Computed values

With LAK on r2SCAN geometries, we obtain for an O atom (bonded to 1 In, 1 Ga and 2 Zn; 2.77 Å from the defect) at an O vacancy holding one H (charge +1; as H on metal; the missing O was bonded to 1 In, 1 Ga and 2 Zn; nearest metals Ga at 1.9 Å, In at 2.3 Å, Zn at 2.6 Å, Zn at 3.1 Å and In at 3.6 Å) in InGaZnO₄ in the amorphous phase (remark: such values missed their lab check; a learned potential made the glass; includes a lasting rearrangement of the glass) a ¹⁷O NMR quadrupolar coupling parameter C_Q of -2.55 MHz.